{"compound": "4H-SiC", "system": "Ge_C, 4H polytype, hexagonal (h) C site, charge +1, 1 unpaired electron, no free-carrier scattering, 1e20 defects/cm³", "method": "r²SCAN + T-matrix and Boltzmann transport", "remark": "this method missed its lab check on dopants that give free carriers; the defect's scattering is probably a little low; leaves out scattering by the defect's spin or reorientation; rough, as its electronic state depends on the k-points", "mean phonon-defect scattering rate from the force-constant change alone (2 THz) [ns⁻¹]": 0.67, "mean phonon-defect scattering rate from the force-constant change alone (3 THz) [ns⁻¹]": 3.6, "mean phonon-defect scattering rate from the force-constant change alone (4 THz) [ns⁻¹]": 13, "mean phonon-defect scattering rate from the force-constant change alone (6 THz) [ns⁻¹]": 88, "mean phonon-defect scattering rate from the force-constant change alone (8 THz) [ns⁻¹]": 210, "mean phonon-defect scattering rate from the force-constant change alone (12 THz) [ns⁻¹]": 98}
{"compound": "ZnInGaO4", "space_group": "R3m", "system": "B on Ga's site, ordered model, charge +2, B relaxed off the site, no free-carrier scattering, 1e20 defects/cm³", "method": "r²SCAN + T-matrix and Boltzmann transport", "remark": "this method missed its lab check on dopants that give free carriers; the defect's scattering is probably a little low; the real, disordered material conducts heat much less well", "mean phonon-defect scattering rate from the force-constant change alone (0.5 THz) [ns⁻¹]": 0.095, "mean phonon-defect scattering rate from the force-constant change alone (1 THz) [ns⁻¹]": 1.5, "mean phonon-defect scattering rate from the force-constant change alone (1.5 THz) [ns⁻¹]": 9.6, "mean phonon-defect scattering rate from the force-constant change alone (2 THz) [ns⁻¹]": 45, "mean phonon-defect scattering rate from the force-constant change alone (3 THz) [ns⁻¹]": 94, "mean phonon-defect scattering rate from the force-constant change alone (4 THz) [ns⁻¹]": 100}
{"compound": "C", "space_group": "Fd-3m", "system": "Ni_C, charge -1, 3 unpaired electrons, no free-carrier scattering, 1e20 defects/cm³", "method": "HSE06 (partly with r²SCAN force constants) + T-matrix and Boltzmann transport", "remark": "the same calculation in r2SCAN missed its lab check on dopants that give free carriers; leaves out scattering by the defect's spin or reorientation; from a small supercell, whose images affect the defect strongly", "mean phonon-defect scattering rate from the force-constant change alone (4 THz) [ns⁻¹]": 0.15, "mean phonon-defect scattering rate from the force-constant change alone (6 THz) [ns⁻¹]": 0.80, "mean phonon-defect scattering rate from the force-constant change alone (8 THz) [ns⁻¹]": 2.9, "mean phonon-defect scattering rate from the force-constant change alone (12 THz) [ns⁻¹]": 33, "mean phonon-defect scattering rate from the force-constant change alone (16 THz) [ns⁻¹]": 180, "mean phonon-defect scattering rate from the force-constant change alone (24 THz) [ns⁻¹]": 95}
{"compound": "zinc-blende GeSi", "space_group": "F-43m", "system": "Se on Ge's site, ordered model, charge +1, 1 unpaired electron, no free-carrier scattering, 1e20 defects/cm³", "method": "r²SCAN + T-matrix and Boltzmann transport", "remark": "this method missed its lab check on dopants that give free carriers; leaves out scattering by the defect's spin or reorientation; the real, disordered material conducts heat much less well", "mean phonon-defect scattering rate from the force-constant change alone (0.5 THz) [ns⁻¹]": 0.094, "mean phonon-defect scattering rate from the force-constant change alone (1 THz) [ns⁻¹]": 1.8, "mean phonon-defect scattering rate from the force-constant change alone (1.5 THz) [ns⁻¹]": 14, "mean phonon-defect scattering rate from the force-constant change alone (2 THz) [ns⁻¹]": 86, "mean phonon-defect scattering rate from the force-constant change alone (3 THz) [ns⁻¹]": 69, "mean phonon-defect scattering rate from the force-constant change alone (4 THz) [ns⁻¹]": 43}
{"compound": "Ge-I", "system": "Ni_i, neutral, 1e20 defects/cm³", "method": "r²SCAN + T-matrix and Boltzmann transport", "remark": "this method missed its lab check; rough, as an atom is too loosely held to be harmonic", "mean phonon-defect scattering rate from the force-constant change alone (0.5 THz) [ns⁻¹]": 0.0069, "mean phonon-defect scattering rate from the force-constant change alone (1 THz) [ns⁻¹]": 0.13, "mean phonon-defect scattering rate from the force-constant change alone (1.5 THz) [ns⁻¹]": 1.5, "mean phonon-defect scattering rate from the force-constant change alone (2 THz) [ns⁻¹]": 31, "mean phonon-defect scattering rate from the force-constant change alone (3 THz) [ns⁻¹]": 49, "mean phonon-defect scattering rate from the force-constant change alone (4 THz) [ns⁻¹]": 12}
{"compound": "wurtzite AlN", "system": "W_i, neutral, 1e20 defects/cm³", "method": "HSE06 (partly with r²SCAN force constants) + T-matrix and Boltzmann transport", "remark": "the same calculation in r2SCAN missed its lab check; from a small supercell, whose images affect the defect strongly", "mean phonon-defect scattering rate from the force-constant change alone (2 THz) [ns⁻¹]": 0.23, "mean phonon-defect scattering rate from the force-constant change alone (3 THz) [ns⁻¹]": 1.2, "mean phonon-defect scattering rate from the force-constant change alone (4 THz) [ns⁻¹]": 4.6, "mean phonon-defect scattering rate from the force-constant change alone (6 THz) [ns⁻¹]": 100, "mean phonon-defect scattering rate from the force-constant change alone (8 THz) [ns⁻¹]": 180, "mean phonon-defect scattering rate from the force-constant change alone (12 THz) [ns⁻¹]": 270}
{"compound": "zinc-blende GaP", "space_group": "F-43m", "system": "Ge on P's site, charge -1, no free-carrier scattering, 1e20 defects/cm³", "method": "PBEsol (partly with r²SCAN force constants) + T-matrix and Boltzmann transport", "remark": "the same calculation in r2SCAN missed its lab check on dopants that give free carriers; the defect's scattering is probably a little low", "mean phonon-defect scattering rate from the force-constant change alone (0.5 THz) [ns⁻¹]": 0.0017, "mean phonon-defect scattering rate from the force-constant change alone (1 THz) [ns⁻¹]": 0.033, "mean phonon-defect scattering rate from the force-constant change alone (1.5 THz) [ns⁻¹]": 0.24, "mean phonon-defect scattering rate from the force-constant change alone (2 THz) [ns⁻¹]": 2.0, "mean phonon-defect scattering rate from the force-constant change alone (3 THz) [ns⁻¹]": 31}
{"compound": "BN", "space_group": "F-43m", "system": "C_B, charge -1, C relaxed off the site, no free-carrier scattering, 1e20 defects/cm³", "method": "HSE06 (partly with r²SCAN force constants) + T-matrix and Boltzmann transport", "remark": "the same calculation in r2SCAN missed its lab check on dopants that give free carriers; the defect's scattering is probably a little low", "mean phonon-defect scattering rate from the force-constant change alone (3 THz) [ns⁻¹]": 0.12, "mean phonon-defect scattering rate from the force-constant change alone (4 THz) [ns⁻¹]": 0.42, "mean phonon-defect scattering rate from the force-constant change alone (6 THz) [ns⁻¹]": 2.6, "mean phonon-defect scattering rate from the force-constant change alone (8 THz) [ns⁻¹]": 13, "mean phonon-defect scattering rate from the force-constant change alone (12 THz) [ns⁻¹]": 100, "mean phonon-defect scattering rate from the force-constant change alone (16 THz) [ns⁻¹]": 100}
{"compound": "zinc-blende GaAs", "space_group": "F-43m", "system": "Si on Ga's site, charge +1, no free-carrier scattering, 1e20 defects/cm³", "method": "PBEsol (partly with r²SCAN force constants) + T-matrix and Boltzmann transport", "remark": "the same calculation in r2SCAN missed its lab check on dopants that give free carriers; the defect's scattering is probably a little low", "mean phonon-defect scattering rate from the force-constant change alone (0.5 THz) [ns⁻¹]": 0.0021, "mean phonon-defect scattering rate from the force-constant change alone (1 THz) [ns⁻¹]": 0.042, "mean phonon-defect scattering rate from the force-constant change alone (1.5 THz) [ns⁻¹]": 0.75, "mean phonon-defect scattering rate from the force-constant change alone (2 THz) [ns⁻¹]": 7.5, "mean phonon-defect scattering rate from the force-constant change alone (3 THz) [ns⁻¹]": 26, "mean phonon-defect scattering rate from the force-constant change alone (4 THz) [ns⁻¹]": 1.2}
{"compound": "cubic InP", "space_group": "F-43m", "system": "Sb_In, charge +1, 1 unpaired electron, no free-carrier scattering, 1e20 defects/cm³", "method": "HSE06 (partly with r²SCAN force constants) + T-matrix and Boltzmann transport", "remark": "the same calculation in r2SCAN missed its lab check on dopants that give free carriers; the defect's scattering is probably a little low; leaves out scattering by the defect's spin or reorientation; from a small supercell, whose images affect the defect strongly", "mean phonon-defect scattering rate from the force-constant change alone (0.5 THz) [ns⁻¹]": 0.38, "mean phonon-defect scattering rate from the force-constant change alone (1 THz) [ns⁻¹]": 13, "mean phonon-defect scattering rate from the force-constant change alone (1.5 THz) [ns⁻¹]": 130, "mean phonon-defect scattering rate from the force-constant change alone (2 THz) [ns⁻¹]": 49, "mean phonon-defect scattering rate from the force-constant change alone (3 THz) [ns⁻¹]": 18}
{"compound": "wurtzite ZnO", "space_group": "P6_3mc", "system": "As_O, neutral, 1 unpaired electron, 1e20 defects/cm³", "method": "r²SCAN + T-matrix and Boltzmann transport", "remark": "this method missed its lab check; leaves out scattering by the defect's spin or reorientation", "mean phonon-defect scattering rate from the force-constant change alone (1.5 THz) [ns⁻¹]": 34, "mean phonon-defect scattering rate from the force-constant change alone (2 THz) [ns⁻¹]": 130, "mean phonon-defect scattering rate from the force-constant change alone (3 THz) [ns⁻¹]": 70, "mean phonon-defect scattering rate from the force-constant change alone (4 THz) [ns⁻¹]": 63}
{"compound": "diamond cubic Si", "space_group": "Fd-3m", "system": "Hf_Si, neutral, Hf relaxed off the site, 1e20 defects/cm³", "method": "r²SCAN + T-matrix and Boltzmann transport", "remark": "this method missed its lab check", "mean phonon-defect scattering rate from the force-constant change alone (1 THz) [ns⁻¹]": 0.32, "mean phonon-defect scattering rate from the force-constant change alone (1.5 THz) [ns⁻¹]": 2.0, "mean phonon-defect scattering rate from the force-constant change alone (2 THz) [ns⁻¹]": 14, "mean phonon-defect scattering rate from the force-constant change alone (3 THz) [ns⁻¹]": 100, "mean phonon-defect scattering rate from the force-constant change alone (4 THz) [ns⁻¹]": 170, "mean phonon-defect scattering rate from the force-constant change alone (6 THz) [ns⁻¹]": 110}
{"compound": "B3 AlSb", "system": "B_Sb, charge -2, no free-carrier scattering, 1e20 defects/cm³", "method": "HSE06 (partly with r²SCAN force constants) + T-matrix and Boltzmann transport", "remark": "the same calculation in r2SCAN missed its lab check on dopants that give free carriers; the defect's scattering is probably a little low", "mean phonon-defect scattering rate from the force-constant change alone (0.5 THz) [ns⁻¹]": 0.010, "mean phonon-defect scattering rate from the force-constant change alone (1 THz) [ns⁻¹]": 0.27, "mean phonon-defect scattering rate from the force-constant change alone (1.5 THz) [ns⁻¹]": 2.9, "mean phonon-defect scattering rate from the force-constant change alone (2 THz) [ns⁻¹]": 22, "mean phonon-defect scattering rate from the force-constant change alone (3 THz) [ns⁻¹]": 61}
{"compound": "cubic BAs", "system": "Zn_i, charge +2, no free-carrier scattering, 1e20 defects/cm³", "method": "HSE06 (partly with r²SCAN force constants) + T-matrix and Boltzmann transport", "remark": "the same calculation in r2SCAN missed its lab check on dopants that give free carriers", "mean phonon-defect scattering rate from the force-constant change alone (1.5 THz) [ns⁻¹]": 0.11, "mean phonon-defect scattering rate from the force-constant change alone (2 THz) [ns⁻¹]": 0.39, "mean phonon-defect scattering rate from the force-constant change alone (3 THz) [ns⁻¹]": 2.9, "mean phonon-defect scattering rate from the force-constant change alone (4 THz) [ns⁻¹]": 19, "mean phonon-defect scattering rate from the force-constant change alone (6 THz) [ns⁻¹]": 74, "mean phonon-defect scattering rate from the force-constant change alone (8 THz) [ns⁻¹]": 83}
{"compound": "cubic BP", "system": "Be_B, charge -1, no free-carrier scattering, 1e20 defects/cm³", "method": "PBEsol (partly with r²SCAN force constants) + T-matrix and Boltzmann transport", "remark": "the same calculation in r2SCAN missed its lab check on dopants that give free carriers", "mean phonon-defect scattering rate from the force-constant change alone (1.5 THz) [ns⁻¹]": 0.018, "mean phonon-defect scattering rate from the force-constant change alone (2 THz) [ns⁻¹]": 0.056, "mean phonon-defect scattering rate from the force-constant change alone (3 THz) [ns⁻¹]": 0.30, "mean phonon-defect scattering rate from the force-constant change alone (4 THz) [ns⁻¹]": 1.1, "mean phonon-defect scattering rate from the force-constant change alone (6 THz) [ns⁻¹]": 16, "mean phonon-defect scattering rate from the force-constant change alone (8 THz) [ns⁻¹]": 60}
{"compound": "cubic AlAs", "system": "Co_Al, charge -1, 3 unpaired electrons, no free-carrier scattering, 1e20 defects/cm³", "method": "HSE06 (partly with r²SCAN force constants) + T-matrix and Boltzmann transport", "remark": "the same calculation in r2SCAN missed its lab check on dopants that give free carriers; the defect's scattering is probably a little low; leaves out scattering by the defect's spin or reorientation", "mean phonon-defect scattering rate from the force-constant change alone (0.5 THz) [ns⁻¹]": 0.0062, "mean phonon-defect scattering rate from the force-constant change alone (1 THz) [ns⁻¹]": 0.11, "mean phonon-defect scattering rate from the force-constant change alone (1.5 THz) [ns⁻¹]": 0.60, "mean phonon-defect scattering rate from the force-constant change alone (2 THz) [ns⁻¹]": 2.5, "mean phonon-defect scattering rate from the force-constant change alone (3 THz) [ns⁻¹]": 13, "mean phonon-defect scattering rate from the force-constant change alone (4 THz) [ns⁻¹]": 13}